Calculated properties

At the RPBE at r2SCAN's lattice level, N on the B site (N_B) in boron nitride (BN) (F4̄3m) (charge 0, C3v symmetry) shows a mean N–N distance (defect N to 3 neighbours) of 1.441 Å.